Computed values

crystal  space group  functional  calculated band gap [eV]
RuMnTe₄  P2/m  LDA  0.0